r2SCAN+rVV10 run on film of Pnma YF₃(010) on Im3̄m Mo(110) (remark: this method missed its lab check) finished: static permittivity of the film's bulk crystal along the normal = 8.93, electronic permittivity of the film's bulk crystal along the normal = 2.59
r2SCAN+rVV10 with HSE06 band edges run on Fm-3m Th(100) on P4/nmm BaHI(001) (remark: this method failed a lab check: a barrier's change between two metals on one substrate) finished: electron barrier = 0.44 eV, hole barrier = 3.05 eV